| Compound | Symmetry | Method | Result |
|---|---|---|---|
| Hf2V3Ni | R-3m | r2SCAN meta-GGA | mean Bader charge (Hf) 1.12 e; mean Bader charge (V) -0.20 e; mean Bader charge (Ni) -1.65 e |
| Na2ReCl6 | R-3 | r2SCAN+rVV10 | field gradient Vzz (Na) 0.35 ×10²¹ V/m²; field gradient's asymmetry (Na) 0.01; quadrupole coupling size (Na) 0.870 MHz; highest NQR line (Na) 0.435 MHz; field gradient Vzz (Re) -0.23 ×10²¹ V/m²; field gradient's asymmetry (Re) 0.97 |